Crystal	Symmetry	Functional	a-axis length [Å]	b-axis length [Å]	Lattice constant c [Å]
La₁₂Sc₆CoPt₁₁	Amm2	r2SCAN	12.56	10.93	10.79